{"formula": "dwornikite (NiSO4·H2O)", "xc": "BLYP", "Ni spin magnetic moment m_s [Bohr magnetons]": 1.60}
{"formula": "CaMg2Bi2", "sg": "P-3m1", "xc": "DFT-r2SCAN", "theoretical min. direct gap [eV]": 1.11}